Q: What does r2SCAN give for an O atom (bonded to 3 Ga at 1.80 to 1.90 Å) in a-In–Ga–Zn–O with cation ratio In:Ga:Zn = 2:3:1 (defect-free quenched configuration #1) (remark: such values missed their lab check; a learned potential made the glass)?
A: The ¹⁷O QCC (C_Q) is 5.14 MHz and the η (EFG) is 0.56.

Task: estimate the LAK on r2SCAN geometries result for an O atom (bonded to 4 In; 3.74 Å from the defect) at interstitial H (charge -1; as a hydroxyl; nearest metals In at 2.6 Å, Ga at 2.6 Å, Ga at 2.8 Å, In at 2.8 Å and In at 3.1 Å) in a-In–Ga–Zn–O with cation ratio In:Ga:Zn = 10:1:1 (remark: such values missed their lab check; a learned potential made the glass; it may ionize in a larger cell; metals trap two of the electrons, and in HSE06 such forms are almost never as stable as charge +1; includes a lasting rearrangement of the glass; the sign means little, as η is near 1).
Answer: ¹⁷O QCC (C_Q) 1.49 MHz